crystal, method, nickel-carbon distance in the activated complex (bond being broken) [Å], "imaginary frequency of the transition state (magnitude, rigid slab) [cm-1]", q_Bader(ads) at the TS [e], zero-point vibrational energy correction to the forward reaction barrier [eV]
Ni(CH₃)Cl* → NiCl* + CH₃* on Al/Ni-terminated NiAl(110), rev-vdW-DF2, 2.69, 78, -1.30, -0.01